Compound	Space group	System	Theory	Remark	⁹¹Zr anisotropic hyperfine coupling constant b (A∥ = a + 2b) [MHz]
monoclinic ZrO2	P21/c	interstitial C, charge +1, spin 1/2, about C1 symmetry, nucleus: Zr with 7 O at 2.04 to 2.26 Å, 3.02 Å from the atom with the most spin	DD-PBE0 on HSE06 geometries	this charge is never the stable one; the isotropic part lacks core polarization	-2.55